- HfZrAs2I2, sheet: DFT (LDA) lowest optical phonon at the zone centre (negative if imaginary) 41.20 cm⁻¹
- FeAl2 [I4/mmm], on the lattice of RuAl2: DFT (PBE) bulk modulus 96 GPa
- AlBSb$_{2}$ [Amm2]: rVV10 formation energy 0.7 eV/atom
- LiFeN [P6$_{3}$mc], +1.5% uniaxial strain along [0001], other dimensions held: vdW-DF-C09 (remark: without LO-TO splitting) highest zone-center phonon frequency 724 cm-1